DFT results

compound; system; functional; remark; E_b(H) referenced to H interstitial 4.7 Å inside a-InGaZnO₄, bound > 0, E_F = E_V of a-InGaZnO₄ [eV]; hydrogen binding energy with respect to interstitial H 4.7 Å into amorphous InGaZnO₄ (positive = bound), Fermi level in the middle of the amorphous InGaZnO₄ band gap [eV]; binding energy relative to interstitial H 4.7 Å into amorphous InGaZnO₄, bound positive, Fermi level at the amorphous InGaZnO₄ conduction band edge [eV]
Sn on Ga's site with added H near the interface of amorphous Al2O3 on amorphous InGaZnO4; 6.9 Å into the amorphous InGaZnO4 from interface 1; HSE06; "one site in one model; includes a wider rearrangement of the stack; not checked against measurements"; 0.06; 0.06; 0.06